r2SCAN run on Ta2Nb5Sn (No. 139) finished: Bader partial charge averaged over Ta sites = -0.08 e, Bader partial charge averaged over Nb sites = 0.21 e, Bader partial charge averaged over Sn sites = -0.89 e
r2SCAN run on CaAu6In5 (No. 12) finished: Bader partial charge averaged over Ca sites = 1.48 e, Bader partial charge averaged over Au sites = -0.84 e, Bader partial charge averaged over In sites = 0.71 e
r2SCAN run on Ca2MgPt3Ga4 (No. 115) finished: Bader partial charge averaged over Ca sites = 1.44 e, Bader partial charge averaged over Mg sites = 1.53 e, Bader partial charge averaged over Pt sites = -1.59 e, Bader partial charge averaged over Ga sites = 0.09 e
r2SCAN run on Fr2Na2IrO4 (No. 12) finished: Bader partial charge averaged over Fr sites = 0.82 e, Bader partial charge averaged over Na sites = 0.87 e, Bader partial charge averaged over Ir sites = 1.37 e, Bader partial charge averaged over O sites = -1.19 e
r²SCAN+rVV10 run on CsRbGeOSeS (No. 12) finished: Bader partial charge averaged over Cs sites = 0.83 e, Bader partial charge averaged over Rb sites = 0.82 e, Bader partial charge averaged over Ge sites = 1.73 e, Bader partial charge averaged over O sites = -1.30 e, Bader partial charge averaged over Se sites = -0.99 e, Bader partial charge averaged over S sites = -1.08 e
r2SCAN run on Cs2Ca(SeO3)2 (No. 166) finished: Bader partial charge averaged over Cs sites = 0.87 e, Bader partial charge averaged over Ca sites = 1.64 e, Bader partial charge averaged over Se sites = 1.96 e, Bader partial charge averaged over O sites = -1.22 e
r2SCAN run on Y3Pt4In4 (No. 71) finished: Bader partial charge averaged over Y sites = 1.78 e, Bader partial charge averaged over Pt sites = -1.68 e, Bader partial charge averaged over In sites = 0.35 e
r2SCAN run on Y2Cu2Zn (No. 71) finished: Bader partial charge averaged over Y sites = 1.51 e, Bader partial charge averaged over Cu sites = -1.11 e, Bader partial charge averaged over Zn sites = -0.80 e
r2SCAN run on PtCu4Au (No. 71) finished: Bader partial charge averaged over Pt sites = -0.59 e, Bader partial charge averaged over Cu sites = 0.25 e, Bader partial charge averaged over Au sites = -0.40 e
r²SCAN+rVV10 run on RbLaSiSe4 (P21) finished: Bader partial charge averaged over Rb sites = 0.83 e, Bader partial charge averaged over La sites = 1.87 e, Bader partial charge averaged over Si sites = 2.25 e, Bader partial charge averaged over Se sites = -1.24 e
r2SCAN run on Nb4InGaB2 (No. 187) finished: Bader partial charge averaged over Nb sites = 1.13 e, Bader partial charge averaged over In sites = -0.55 e, Bader partial charge averaged over Ga sites = -0.69 e, Bader partial charge averaged over B sites = -1.65 e
r²SCAN+rVV10 run on C3H8CaNO7P (No. 4) finished: Bader partial charge averaged over Ca sites = 1.66 e, Bader partial charge averaged over C sites = 0.85 e, Bader partial charge averaged over P sites = 3.85 e, Bader partial charge averaged over O sites = -1.42 e, Bader partial charge averaged over N sites = -1.16 e, Bader partial charge averaged over H sites = 0.38 e